Calculated properties

The reaction ZrCp(NMe2)3 → ZrC11H23N3* (in which the surface's N-Si bond parts; ZrCp(NMe2)3 = (cyclopentadienyl)tris(dimethylamido)zirconium) on amorphous Si3N4 with 4.3 NH2 and 4.3 NH per nm² (1.16 nm² cell) was studied in r2SCAN+rVV10 (remark: not checked against measurements; its edge-sharing tetrahedra may be unusually reactive; one patch of a glass that a learned potential made; other bonds change too; the slab has a lower form), where its reaction energy before product desorption, relative to the separated reactants, with the surface annealed equals -1.54 eV.
An O atom (bonded to 1 In, 1 Ga and 1 Zn; 3.72 Å from the defect) at an O vacancy (charge 0; the missing O was bonded to 1 In, 1 Ga and 1 Zn; nearest metals Zn at 1.6 Å, Ga at 1.9 Å, In at 1.9 Å, Ga at 2.6 Å and Ga at 3.0 Å) in amorphous InGaZnO₄ (a-InGaZnO₄) was studied in LAK on r2SCAN geometries (remark: such values missed their lab check; a learned potential made the glass), where its nuclear quadrupole coupling constant C_Q of ¹⁷O equals 3.95 MHz.
Within r2SCAN on HSE06 geometries, a nearest-neighbor F_O–F_O pair in α-quartz SiO₂ (charge -1, spin 1/2, about C1 symmetry, nucleus: O with 2 Si at 1.59 to 1.68 Å, 3.71 Å from the atom with the most spin) (remark: this charge is never the stable one) is found to have an eQV_zz/h at the ¹⁷O nucleus of -4.50 MHz and a site spin magnetisation (Voronoi-cell integration) of 0.058 electrons.
the gas-phase dissociation Ru(allyl)2(CO) → Ru(allyl)(CO) + allyl was studied in ωB97M-V//ωB97X-D3(BJ) (remark: not checked against measurements), where its energy required to break the bond at T = 0 K equals 2.78 eV.
Within DFT-r2SCAN, the Rh_Hf defect in baddeleyite-type HfO₂ (spin-polarized, total moment 1 μB at charge state -4 and 0 μB at charge state -5) (remark: one charge is never the lowest (negative U); the host also self-traps holes; such energies were too low in their lab check) is found to have a photon energy of vertical emission on hole capture at charge -5, if radiative of 3.16 eV.
Within rev-vdW-DF2//r2SCAN+rVV10, the reaction Hacac → acac* + H* (by O-H scission, with the H going to the surface's N; Hacac = acetylacetone (enol)) on TiN (100), bare (slab cell with a surface area of 1.16 nm²) (remark: not checked against measurements) is found to have a ΔEr for forming the adsorbed products from the non-interacting reactants of -1.25 eV.
Within ωB97M-V//ωB97X-D3(BJ), the gas-phase dissociative electron attachment e⁻ + Sn(NEtMe)4 → Sn(NEtMe)3⁻ + NEtMe (remark: not checked against measurements) is found to have a 0 K thermochemical threshold energy of 0.14 eV.
Within r2SCAN+rVV10, the band of the Ge-Si stretch of SiH3 bonded to Ge (2 modes per cell) at the reacting site after the step Si2H6(g) → SiH3* + SiH3* (at two bonded surface atoms (bare Ge and bare Ge)) on otherwise H-covered Si(110) (1.3 nm² cell) (remark: not checked against measurements; this method's intensities are noisy on Si and Ge, and weak ones by twofold or more; the product may have lower forms) is found to have an IR band intensity per simulation cell (electric field along the surface normal) of 0.0 km/mol.
Within optB88-vdW//rev-vdW-DF2, the reaction OH* → H* + O* on Si-terminated tetragonal MoSi2(112) precovered with 14.5 O per nm² (lateral cell area: 1.24 nm²) (remark: not checked against measurements; the surface itself rearranges; the layer rearranges into a lower form than its reference; the layer has a lower arrangement that the search missed; may include a further rebuilding of the surface) is found to have a reaction energy with each species adsorbed separately of -0.48 eV.
interstitial H at the (10 6̄ 4̄ 1)/(8 6̄ 2̄ 9̄) asymmetric grain boundary (70°) of hcp Ru (site 3 of 112, sorted from most to least stable with an ML potential, 0.99 solute atoms nm⁻²) was studied in RPBE (remark: not checked against measurements), where its segregation energy E_seg, referenced to the lowest-energy site in bulk Ru (negative means segregation is favorable) equals -0.33 eV.
Within HSE06 ΔSCF on r2SCAN geometries, a Ga atom (with a share of the trapped electrons; neighbours O at 1.85, 1.88 and 1.91 Å; nearest metal Ga at 2.48 Å; 3.45 Å from the defect) at interstitial H (charge -1; as a hydroxyl; nearest metals Ga at 2.6 Å, Zn at 2.7 Å, Ga at 3.1 Å, Ga at 3.2 Å and Ga at 3.3 Å) in amorphous ternary oxide containing gallium and zinc in a mole ratio of 5 to 1 (remark: not checked against measurements; a learned potential made the glass; metals trap two of the electrons, and in HSE06 such forms are almost never as stable as charge +1; includes a lasting rearrangement of the glass; without the cell's charged background, about 0.2 eV higher per unit of positive charge) is found to have a ΔEB(Ga 2p) with respect to the pristine-film Ga average of -0.56 eV.
Within rev-vdW-DF2 with HSE06 band edges, the Sb_Ga defect in alpha-Ga₂O₃ [R3̄c] (chemical potentials referenced to the elemental phases) (remark: not checked against measurements) is found to have an energy of defect formation with the Fermi level at the gap centre of 1.35 eV and a q minimizing the formation energy E_f(q) at EF = Eg/2 above the VBM of 2 e.
Within r2SCAN+rVV10//rev-vdW-DF2, CCH₂CH₂CCCH₂CHC* on Ir(211) (remark: the same calculation in rev-vdW-DF2 missed its lab check) is found to have an E_f (vs. CH₄(g), H₂(g)) of 6.68 eV.
Within DFT-PBEsol, Zn/Si co-substituted wurtzite Al₀.₆₇Sc₀.₃₃N with cation-site fractions of 8.33% Zn and 8.33% Si (single-domain, fully relaxed Al₂₄Sc₁₆Si₄Zn₄N₄₈ supercell, one special quasi-random structure) (remark: not checked against measurements) is found to have a piezoelectric tensor component e33 of 2.69 C/m², a piezoelectric tensor component e31 of -0.74 C/m², a piezoelectric tensor component e15 of -0.28 C/m² and an e31,f of -2.63 C/m².
Within r2SCAN+rVV10, the reaction Al-O + NH3 → Al-NH2 + H-O of one molecule with one Al-O bond in non-crystalline Al₂O₃ (pre-reactive complex, one site selected for low ETS: d(Al–O) = 1.88 Å, CN(attacked Al) = 5 O, CN(leaving O) = 3 Al, angles to the bond 94° and 131°) (remark: a learned potential made the glass; other bonds change too) is found to have a Bader charge on the attacked Al atom of 2.51 e, a Bader effective charge of the departing O atom of -1.66 e, a Bader charge on the N atom of the molecule of -1.46 e and a Bader charge on the transferred H atom of 0.45 e.
HfO₂ (polar orthorhombic, No. 29) doped with Y and Nb on 6.25% and 6.25% of the cation sites respectively ((001) film, in-plane biaxial strain 0%, a single quasi-random Hf₂₈Y₂Nb₂O₆₄ configuration) was studied in HSE06 on r2SCAN+rVV10 geometries (remark: not checked against measurements), where its calculated band-gap energy (counting any defect levels) equals 4.7 eV.
an extra Al atom in densified amorphous SiO2 (Fermi level at mid-gap) was studied in DD-PBE0 on r2SCAN geometries (remark: not checked against measurements; the glass is a bond-switching model), where its thermodynamically stable charge state equals 1 e.
Within harmonic transition-state theory on rev-vdW-DF2, the reaction CH3NC(CH3)N* → CH3NC(CH2)N* + H* on Al-terminated RuAl(100) (remark: this method missed its lab check on barriers) is found to have a log10(k_rev/s⁻¹) at 300 °C, per site at unit coverages of 1.6.
The reaction YCl* + F* + HCl(g) → YCl2* + HF(g) at a top Y atom (originally bonded to 8 F) on (010) surface of YF₃ (A = 1.66 nm² per surface cell) was studied in HSE06-D3(BJ)//r2SCAN+rVV10 (remark: not checked against measurements), where its ligand-uptake reaction energy equals 0.00 eV.
a shorted capacitor of tetragonal (P42/nmc) ZrO2 (100) between Si-ended CoSi2(001) electrodes (8 cation planes thick, clamped to the polar phase's lattice, pseudocubic indices, fourfold axis in the plane along the polar phase's long axis, fluorite-type CoSi2 strained to fit the film, abrupt single-domain model, planes counted from an interface, mean of both sides) was studied in r2SCAN+rVV10 (remark: not checked against measurements; the film's middle turned polar), where its average cation Bader charge in cation layer 1 equals 2.45 e, its average cation Bader charge in cation layer 2 equals 2.68 e, its average cation Bader charge in cation layer 3 equals 2.68 e and its average cation Bader charge in cation layer 4 equals 2.68 e.
Within optB88-vdW//rev-vdW-DF2, the reaction MoO2F2(g) + 3 CH3CH(CH3)OH(g) → Mo(s) + 3 CH3C(CH3)O(g) + 2 H2O(g) + 2 HF(g) (remark: this method missed its lab check, putting depositions too far uphill) is found to have a ΔE_elec of reaction of 2.86 eV, a reaction free energy at 200 °C with each gas at 1 bar of 0.36 eV, a reaction free energy at 300 °C with each gas at 1 bar of -0.11 eV and a reaction free energy at 400 °C with each gas at 1 bar of -0.58 eV.
Within DFT-r2SCAN, glide on (111) with slip vector 1/6[112̄] in cubic ZnS [F4̄3m] (glide set, 3% compressive strain normal to the slip plane, including the work done against the constant normal stress) is found to have a magnitude of the slip displacement vector of 2.201 angstrom.
Within ωB97M-V//ωB97X-D3(BJ), the gas-phase ion-pair formation e⁻ + toluene → CH2Ph⁺ + H⁻ + e⁻ (remark: not checked against measurements) is found to have a 0 K thermochemical threshold energy of 10.24 eV.
Within r2SCAN-D4//ωB97X-D3(BJ), the gas-phase dissociative electron attachment e⁻ + GaF3(OMe2) → GaF2(OMe2)⁻ (as loosely held pieces) + F (remark: not checked against measurements) is found to have a 0 K thermochemical threshold energy of 3.25 eV.